Formula; Case; Theory; Remark; BE(Ta 4f7/2) relative to the Fermi edge with single-line experimental calibration [eV]
bare θ-TaN(0001), ending in Ta; "surface Ta atom (bonded to H and 3 N, and to C and Si of the adsorbate; 0.1 Å above the adsorbate-free surface's top heavy atom) beside reacted SiMe3(NMe2) (split into C4H12NSi (on Ta), CH2 (on Ta) and H (on Ta)), coverage 1.12 per nm²"; r2SCAN ΔSCF on r2SCAN+rVV10 geometries; "its lab check passed, but had no case like this; the surface is metastable, as it has a lower form; its calibration, in a metal, may not carry over; other products may be lower"; 22.70